Calculated properties

single tantalum atom on the (100) face of palladium / DFT-PBEsol (remark: the adatom is metastable, as it's lower once it enters or rearranges the surface) / closest Pd separation at the energetically most favourable adsorption site: 2.37 Å / Δz from the clean surface's topmost atom, at the most stable binding site: 1.00 Å / atoms-in-molecules (AIM) charge at the lowest-energy site: 1.28 e / magnitude of the adatom's Hirshfeld magnetic moment (spin only) at the lowest-energy site: 0.00 Bohr magnetons